Simulation summary

* Y3ZnN (Pnma): HSE06 hybrid DFT (remark: doubtful: the average over energy may be far from the value at the Fermi level itself, and can even change the other way) electronic DOS in a window of about ±0.4 eV centered on the Fermi energy 0.198 states/eV per atom
* SrGaP (Pnma, no. 62), (001) slab, 8.7 Å thick layer: HSE06 hybrid DFT (remark: doubtful: the k-mesh, or the interpolation on it, may be too coarse) electron work function 3.5 eV
* Sc<sub>8</sub>P<sub>3</sub>Te<sub>3</sub>S (R-3m, no. 166): r2SCAN+rVV10 electronic DOS in a window of about ±0.4 eV centered on the Fermi energy 0.481 states/eV per atom
* La<sub>3</sub>IrPt (C2/m, no. 12), (100) slab, 14.2 Å thick layer: HSE06 hybrid DFT electron work function 2.6 eV
* ScTiSnN (P6<sub>3</sub>mc, no. 186), (11-20) slab, 7.9 Å thick layer: GAM (remark: doubtful: it includes the strain energy of another functional's geometry) surface formation energy 1.5 J/m²
* BaPdO<sub>3</sub> (C2/m, no. 12), (100) slab, 19.5 Å thick layer: r2SCAN+rVV10 electron affinity 2.3 eV
* ScNb2Si2 (P4/mbm): r2SCAN meta-GGA E<sub>form</sub> -0.8 eV/atom
* CsClF<sub>2</sub> (C2/m, no. 12), neutral chlorine self-interstitial (Cl<sub>i</sub>), simulation box of 32 atoms: r2SCAN meta-GGA largest displacement of a host atom 0.610 Å
* Sr<sub>2</sub>Ni<sub>4</sub>Ga<sub>3</sub>Sn (C222, no. 21), lead dopant on a gallium site (PbGa) (4-fold site), 1/9 substitution: HISS electronic DOS in a window of about ±0.4 eV centered on the Fermi energy 0.375 states/eV per atom
* Ag<sub>2</sub>SnS<sub>2</sub>Te (Cmc2<sub>1</sub>, no. 36), (100) slab, 6.1 Å thick layer: HSE06 hybrid DFT calculated energy band gap 2.3 eV
* AgBi<sub>2</sub>O<sub>3</sub>F (P2<sub>1</sub>/m, no. 11): r2SCAN meta-GGA mean atomic volume 16 A^3/atom
* Ca<sub>2</sub>VO<sub>4</sub> (Pbam, no. 55): r2SCAN meta-GGA E<sub>form</sub> -3.0 eV/atom
* CuInSn2 (P4/mmm), (110) surface, 4.5 Å film: AM05 electron work function 4.2 eV
* CdHg<sub>2</sub>SeTe<sub>2</sub> (Imm2, no. 44), (100) slab, 6.8 Å thick layer: MACE-MPA-0 (machine-learned potential) surface formation energy 0.1 J/m²
* Sr<sub>2</sub>Cu (C2/m, no. 12): r2SCAN meta-GGA mean atomic volume 39 A^3/atom
* Ca5Pd4Ag (P4/mmm): PET-OMat-S (machine-learned potential) mean atomic volume 23 A^3/atom
* ordered Sn<sub>0.6</sub>Ge<sub>0.4</sub>SSe (Cm, no. 8): r2SCAN+D3(BJ)-ATM (remark: doubtful: it includes the strain energy of another functional's geometry) E<sub>form</sub> -0.4 eV/atom
* Pb<sub>7</sub>S<sub>5</sub>Se<sub>2</sub> (P-1, no. 2), neutral missing selenium atom (VSe), simulation box of 28 atoms: DFT (PBEsol) calculated maximum bandgap in the neighbourhood of the Fermi energy 0.247 eV, calculated highest occupied to lowest unoccupied eigenvalue gap 0.247 eV
* Ga<sub>4</sub>Al<sub>3</sub>N<sub>7</sub> (Cm, no. 8), manganese dopant on an aluminum site (MnAl) (site 2 of 3), dopant: Mn, 11.1%: DFT (PBEsol) (remark: doubtful) calculated maximum bandgap in the neighbourhood of the Fermi energy 0.881 eV
* cuprite (dicopper oxide), antimony dopant on a copper site (SbCu), 1/16 substitution: HSE06 hybrid DFT (remark: doubtful) total spin moment m<sub>s</sub> of the cell 2 Bohr magnetons
* Fe5Co3B8 (Cm): DFT (PBEsol) electronic DOS in a window of about ±0.4 eV centered on the Fermi energy 0.751 states/eV per atom, spin polarisation near the Fermi level -55.26 %, largest on-site spin moment 1.076 Bohr magnetons
* SrMg2In6 (Immm), neutral In vacancy (5-fold site), 36-atom cell, from the pure elements: r2SCAN meta-GGA (remark: doubtful: a label or description may not fit the structure that was computed) E<sub>form</sub> 0.8 eV
* ScZr<sub>3</sub>Zn<sub>8</sub> (P3m1, no. 156), hafnium dopant on a zirconium site (HfZr) (next to 12 Zn and 4 Zr), 1/9 substitution: DFT (PBEsol) electronic DOS in a window of about ±0.4 eV centered on the Fermi energy 0.933 states/eV per atom
* Zr<sub>4</sub>PtCu (I422, no. 97), (100) slab, 10.0 Å thick layer: DFT (PBEsol) surface formation energy 2.0 J/m²